DFT results

crystal & symmetry & system & functional & V/N [Å³/atom] \\
\hline
Ag3Cu3Sn2 & Pmm2 & -0.75% biaxial strain in the (100) plane & r²SCAN & 16 \\